Simulation summary

Compound  System  Method  Remark  Result
clean monoclinic ZrO2(-111) surface  Cl atom (in Cl3Si; bonded to Si) of the adsorbed product of the step SiCl3* → SiCl2* + Cl* (earlier: Si2Cl6 dissociates at its bond to SiCl3; SiCl3 = trichlorosilyl), adsorbed at a surface density of 0.75 × 10¹⁴ per cm²  PBEsol ΔSCF on r2SCAN+rVV10 geometries  not checked against measurements; the product may have lower forms  Cl 2p3/2 XPS chemical shift referenced to the Cl atom bonded to Si in the free Si2Cl6 molecule -2.57 eV
pristine (101) facet of anatase TiO2  Cl atom (bonded to Cl, and to Ti of the surface) of intact adsorbed Cl2, adsorbed at a surface density of 0.86 × 10¹⁴ per cm²  r2SCAN ΔSCF on r2SCAN+rVV10 geometries  not checked against measurements; less sure, as electrons probably drifted into a level that the hole pulls down  Cl 2p3/2 core-electron binding energy shift (ΔCEBE) relative to Cl bound to Cl in an isolated Cl2 molecule -1.22 eV; ΔBE_final-state(Cl 2p3/2) relative to Cl bonded to Cl in Cl2(g) -2.16 eV
bare Cu(111)  Cl atom (bonded to 3 Cu of the surface; one of 2 alike) of the adsorbed product of the step MoCl4* → MoCl3* + Cl* (earlier: MoCl5 dissociates at its bond to Cl), coverage 1.14 per nm²  PBEsol ΔSCF on r2SCAN+rVV10 geometries  not checked against measurements; the product may have lower forms  BE(Cl 2p3/2) + Φ(adsorbate-free surface) − BE(Cl 2p3/2, Cl bonded to H in HCl gas) -4.10 eV
amorphous HfO2 with 6.7 F atoms/nm²  Cl atom (bonded to Ti, and to Hf of the surface) of intact adsorbed TiCl4, adsorbed at a surface density of 0.84 × 10¹⁴ per cm²  HSE06 ΔSCF on r2SCAN+rVV10 geometries  not checked against measurements; one small patch, and a learned potential made the glass; the surface is metastable, as it has a lower form; a bond of the surface opens  Cl 2p3/2 XPS chemical shift referenced to the Cl atom bonded to Ti in the free TiCl4 molecule -1.72 eV
clean, distorted cubic TaN(100) surface  Cl atom (in Cl2Ge; bonded to Ge, and to Ta of the surface; one of 2 alike) of reacted GeCl4 (split into Cl2Ge (on Ta) and 2 × Cl (on Ta)), adsorbed at a surface density of 0.65 × 10¹⁴ per cm²  r2SCAN ΔSCF on r2SCAN+rVV10 geometries  not checked against measurements; the thin slab distorts; the surface is metastable, as it has a lower form; the slab is probably too thin, so it may be 0.4 eV off; other products may be lower  BE(Cl 2p3/2) + Φ(adsorbate-free surface) − BE(Cl 2p3/2, Cl bonded to Ge in GeCl4 gas) -4.34 eV; Cl 2p3/2 BE shift, initial-state part (adsorbate-free surface WF added, reference: Cl bonded to Ge in gas-phase GeCl4) -1.84 eV; Cl 2p3/2 BE shift due to final-state effects, referenced to Cl bound to Ge in GeCl4 vapor (WF of the adsorbate-free surface added to the BE) -2.50 eV
bare TiN(100)  Cl atom (bonded to Si, and to Ti of the surface; one of 2 alike) of intact adsorbed SiCl2, coverage 0.86 per nm²  RPBE ΔSCF on r2SCAN+rVV10 geometries  not checked against measurements  BE(Cl 2p3/2) + Φ(adsorbate-free surface) − BE(Cl 2p3/2, Cl bonded to Si in SiCl2 gas) -3.55 eV
bare GaAs(110) surface  Cl atom (bonded to Zr, and to Ga of the surface; one of 2 alike) of intact adsorbed ZrCl4, adsorbed at a surface density of 0.74 × 10¹⁴ per cm²  HSE06 ΔSCF on r2SCAN+rVV10 geometries  not checked against measurements  Cl 2p3/2 XPS chemical shift referenced to the Cl atom bonded to Zr in the free ZrCl4 molecule -2.19 eV
a-Ta2O5 with OH coverage of 4.7 nm⁻²  Cl atom (bonded to Hf, and to Ta of the surface) of intact adsorbed HfCl4, adsorbed at a surface density of 0.79 × 10¹⁴ per cm²  r2SCAN ΔSCF on r2SCAN+rVV10 geometries  not checked against measurements; one small patch, and a learned potential made the glass; the surface is metastable, as it has a lower form  Cl 2p3/2 XPS chemical shift referenced to the Cl atom bonded to Hf in the free HfCl4 molecule -2.81 eV; Cl 2p3/2 binding-energy shift excluding final-state relaxation, relative to Cl bound to Hf in gaseous HfCl4 -1.48 eV; final-state term of ΔBE(Cl 2p3/2) vs. gas-phase HfCl4 (reference Cl bonded to Hf) -1.33 eV
clean β-Si3N4(10-10) surface  Cl atom (bonded to B) of intact adsorbed BCl3, adsorbed at a surface density of 0.76 × 10¹⁴ per cm²  HSE06 ΔSCF on r2SCAN+rVV10 geometries  not checked against measurements; at best metastable, as a reacted form is lower; a bond of the surface opens  Cl 2p3/2 XPS chemical shift referenced to the Cl atom bonded to B in the free BCl3 molecule -0.54 eV
Ru(0001) with a quarter monolayer of atomic oxygen adsorbed at hcp hollows in a (2×2) arrangement  Cl atom (bonded to Al, and to Ru of the surface; one of 2 alike) of intact adsorbed AlMeCl2, adsorbed at a surface density of 0.99 × 10¹⁴ per cm²  RPBE ΔSCF on r2SCAN+rVV10 geometries  not checked against measurements  core-level Cl 2p3/2 binding-energy shift (relative to Cl bonded to Al in gaseous AlMeCl2, after adding the adsorbate-free surface's work function) -1.95 eV
clean Pt(111) surface  Cl atom (bonded to Mo, and to Pt of the surface; Cl-Mo 2.73 Å, Cl-surface Pt 2.34 Å) of intact adsorbed MoO2Cl2, adsorbed at a surface density of 0.94 × 10¹⁴ per cm²  RPBE ΔSCF on r2SCAN+rVV10 geometries  not checked against measurements; partly dissociated, with a bond stretched by over 18%  BE(Cl 2p3/2) + Φ(adsorbate-free surface) − BE(Cl 2p3/2, Cl bonded to Mo in MoO2Cl2 gas) -3.37 eV
clean Al(111) surface  Cl atom (in Cl5Si2; bonded to Si, and to Al of the surface) of reacted Si2Cl6 (split into Cl5Si2 (on Al) and Cl (on Al)), adsorbed at a surface density of 0.91 × 10¹⁴ per cm²  PBEsol ΔSCF on r2SCAN+rVV10 geometries  not checked against measurements; other products may be lower  BE(Cl 2p3/2) + Φ(adsorbate-free surface) − BE(Cl 2p3/2, Cl bonded to Si in Si2Cl6 gas) -2.91 eV
α-cristobalite SiO2(101) with 4.9 OCH3 per nm²  Cl atom (in CH3AlCl; bonded to Al) of reacted AlMe2Cl (split into CH3AlCl (on O) and C2H6 (with CH3 from the slab, with no bond to the surface)), coverage 0.61 per nm²  HSE06 ΔSCF on r2SCAN+rVV10 geometries  not checked against measurements; other products may be lower  Cl 2p3/2 BE shift from gas-phase Al(CH3)2Cl Cl bonded to Al -2.05 eV
clean (100) surface of silicon with p(2×2) ordering of buckled dimers  Cl atom (in ClMoO2; bonded to Mo) of reacted MoO2Cl2 (split into ClMoO2 (on Si) and Cl (on Si)), adsorbed at a surface density of 0.85 × 10¹⁴ per cm²  r2SCAN ΔSCF on r2SCAN+rVV10 geometries  not checked against measurements; other products may be lower  Cl 2p3/2 XPS chemical shift referenced to the Cl atom bonded to Mo in the free MoO2Cl2 molecule -2.66 eV; Cl 2p3/2 binding-energy shift excluding final-state relaxation, relative to Cl bound to Mo in gaseous MoO2Cl2 -0.78 eV; final-state term of ΔBE(Cl 2p3/2) vs. gas-phase MoO2Cl2 (reference Cl bonded to Mo) -1.88 eV
(OH + H)/AlN(10-10) (one Al-OH bond per top Al, one N-H bond per top N)  Cl atom (bonded to Al; accepting an H bond from O) of intact adsorbed AlMe2Cl, adsorbed at a surface density of 1.08 × 10¹⁴ per cm²  HSE06 ΔSCF on r2SCAN+rVV10 geometries  not checked against measurements; the surface is metastable, as it has a lower form  Cl 2p3/2 BE shift from gas-phase Al(CH3)2Cl Cl bonded to Al -1.91 eV
Ir(111) slab with a p(2×2) array of O adatoms in threefold fcc positions (¼ monolayer)  Cl atom (bonded to 3 Ir of the surface) of reacted MoOCl4 (split into Cl3MoO (on Ir and O) and Cl (on Ir)), adsorbed at a surface density of 0.98 × 10¹⁴ per cm²  RPBE ΔSCF on r2SCAN+rVV10 geometries  not checked against measurements; other products may be lower  BE(Cl 2p3/2) + Φ(adsorbate-free surface) − BE(Cl 2p3/2, Cl bonded to Mo in MoOCl4 gas) -1.61 eV
bare Ge(100), with buckled dimers (p(2×2))  Cl atom (bonded to Ge of the surface) of the adsorbed product of the step AlCl3 → AlCl2* + Cl*, coverage 0.78 per nm²  r2SCAN ΔSCF on r2SCAN+rVV10 geometries  not checked against measurements; the product may have lower forms  Cl 2p3/2 XPS chemical shift referenced to the Cl atom bonded to Al in the free AlCl3 molecule -3.39 eV; Cl 2p3/2 binding-energy shift excluding final-state relaxation, relative to Cl bound to Al in gaseous AlCl3 -0.89 eV; final-state term of ΔBE(Cl 2p3/2) vs. gas-phase AlCl3 (reference Cl bonded to Al) -2.50 eV